First-principles data

CsInBiH in P3m1 / AM05 / volume 33.6 Å³/atom